First-principles data

Crystal  Symmetry  System  Method  Density of states within about 0.2 eV of the Fermi energy [states/eV per atom]
titanium monoboride(010) slab  Pnma, #62  t_film = 4.6 Å  PBEsol  0.880